When a complex of sulfur on the oxygen site and a vacancy on the oxygen sublattice (SO–VO) in monoclinic hafnium(IV) oxide (charge -1, spin 1/2, on the O site with 3 Hf at a mean 2.08 Å and the O site with 3 Hf at a mean 2.08 Å, about C1 symmetry, nucleus: S with 4 Hf at 2.37 to 3.03 Å and 1 O at 2.72 Å, part of the defect, 2.37 Å from the atom with the most spin) is calculated with HSE06 hybrid DFT (remark: this charge is never the stable one), the ³³S NQCC is -6.06 MHz, the EFG asymmetry (Vxx − Vyy)/Vzz is 0.88, the Voronoi atomic spin population ρ is 0.036 electrons, the site-projected net spin of s character (PAW sphere) is -0.001 electrons, the p-orbital spin population in the atom's PAW sphere is -0.003 electrons and the Nd↑ − Nd↓ in the atom's PAW sphere is 0.009 electrons. When a complex of a substitutional gold impurity and a substitutional sulfur impurity (AuSi–SSi) in elemental silicon-I (charge +1, spin 1, about C3v symmetry, nucleus: S with 3 Si at 2.32 Å and 1 Au at 2.71 Å, part of the defect, 2.71 Å from the atom with the most spin) is calculated with PBEsol on HSE06 geometries (remark: the ground state is unsure), the ³³S NQCC is 18.5 MHz and the Voronoi atomic spin population ρ is 0.024 electrons. When a complex of sulfur on the nitrogen site and a vacancy on the gallium sublattice (SN–VGa) in wurtzite gallium mononitride (P6_3mc) (charge 0, spin 1, about C1 symmetry, nucleus: S with 3 Ga at 2.25 to 2.29 Å, part of the defect, 3.07 Å from the atom with the most spin) is calculated with PBEsol on HSE06 geometries, the ³³S NQCC is 6.23 MHz and the Voronoi atomic spin population ρ is 0.050 electrons. We ran PBEsol on HSE06 geometries on a complex of a substitutional magnesium impurity and a substitutional sulfur impurity (MgC–SC) in diamond (carbon) (charge -1, spin 1/2, about Cs symmetry, nucleus: S with 3 C at 1.71 to 1.84 Å and 1 Mg at 2.12 Å, part of the defect and with the most spin) (remark: this charge is never the stable one; probably depends on the cell's size; the sign means little, as η is near 1) and found that its ³³S NQCC is -20.8 MHz. When a complex of sulfur on the carbon site and nitrogen in an interstitial position (S_{C}–N_{i}) in 4H-carborundum (P6_3mc) (4H polytype, charge 0, spin 1/2, on the hexagonal site of C, about C1 symmetry, nucleus: S with 1 N at 1.59 Å and 3 Si at 2.07 to 2.37 Å, part of the defect, 2.14 Å from the atom with the most spin) is calculated with r2SCAN on HSE06 geometries (remark: this charge is never the stable one), the ³³S NQCC is -32.2 MHz and the Voronoi atomic spin population ρ is 0.022 electrons. We ran PBEsol on HSE06 geometries on a complex of carbon on the nitrogen site and sulfur on the nitrogen site (CN–SN) in zinc-blende boron nitride (charge +1, spin 1/2, about Cs symmetry, nucleus: S with 4 B at 1.79 to 1.81 Å, part of the defect, 2.5 Å from the atom with the most spin) and found that its ³³S NQCC is -5.48 MHz and its Voronoi atomic spin population ρ is 0.077 electrons. When a complex of sulfur on the oxygen site and zirconium on the silicon site (SO–ZrSi) in α-quartz silicon(IV) oxide (P3_221) (charge +1, spin 1/2, about C1 symmetry, nucleus: S with 1 Si at 2.13 Å and 1 Zr at 2.75 Å, part of the defect and with the most spin) is calculated with PBEsol on HSE06 geometries, the ³³S NQCC is -36.1 MHz and the Voronoi atomic spin population ρ is 0.807 electrons. When a complex of magnesium on the gallium site and sulfur on the oxygen site (MgGa–SO) in monoclinic gallium sesquioxide (charge 0, spin 1/2, on the O site with 3 Ga at a mean 1.91 Å and the Ga site with 6 O at a mean 2.00 Å, about C1 symmetry, nucleus: S with 2 Ga at 2.21 to 2.33 Å, 1 O at 2.49 Å and 1 Mg at 2.55 Å, part of the defect and with the most spin) is calculated with r2SCAN on HSE06 geometries (remark: this charge is never the stable one), the ³³S NQCC is -27.9 MHz and the Voronoi atomic spin population ρ is 0.573 electrons.